OH-terminated monoclinic HfO2(-111) (2.3 terminal and 2.3 bridging OH nm⁻²), (cyclopentadienyl)tris(dimethylamido)hafnium adsorbed, 1.31 nm² supercell, gas pressure 10 Pa / transition-state theory on HSE06-D3(BJ)//r²SCAN+rVV10 (remark: not checked against measurements) / log10 of the equilibrium site occupancy (fraction of sites) by the intact molecule at 250 °C, neglecting reactions: -3.8
clean Ru(0001), reaction Hf(MeCp)2Me2 → C14H19Hf* + H* (by C-H scission; Hf(MeCp)2Me2 = dimethylbis(methylcyclopentadienyl)hafnium) at a full inhibitor layer of butanethiol (bound by BuSH → C4H9S* + ½ H2; 5.7 per nm²), 1.57 nm² supercell, gas pressure 10 Pa / transition-state theory on r²SCAN+rVV10 (remark: not checked against measurements; from a constrained structure, not a true saddle; with estimated vibrations) / log10 of the prefactor of the reaction from the adsorbed state in s⁻¹ at 250 °C: 11.2 / log10 of the surface reaction rate constant relative to the adsorbed state, k in s⁻¹, T = 250 °C: -41.7